Computed values

Q: What does DFT-HSE06 give for interstitial H near the interface of HfSiO4 on Si(001) (6.8 Å into the amorphous HfSiO4 from interface 1, the upper (001) face of Si against HfSiO4, bonded to 1 O at charge +1, bonded to 1 Hf at charge -1) (remark: one site in one model; shallow levels aren't counted)?
A: The preferred charge state for a Fermi level at the Si valence-band edge is 1 e and the thermodynamically stable charge state for E$_{F}$ at the Si CBM is -1 e.

Task: estimate the TASK result for an O vacancy with added OH near the interface of SiO2 on Si(001) (model 2) (0.8 Å into the Si from interface 1) (remark: one site in one model; shallow levels aren't counted; a lower structure may be missing).
Answer: preferred charge state for a Fermi level at the Si valence-band edge 1 e and thermodynamically stable charge state for E$_{F}$ at the Si CBM -1 e